Computed values

Q: What does DFT-r2SCAN give for the (102) surface plane of famatinite (Cu3SbS4) (S termination above Cu3SbS2)?
A: The work function is 5.38 eV.

Task: estimate the r2SCAN+rVV10 result for the (102) surface of YAsTe [Pnma] (ending in half a plane of As over Te).
Answer: work function 4.99 eV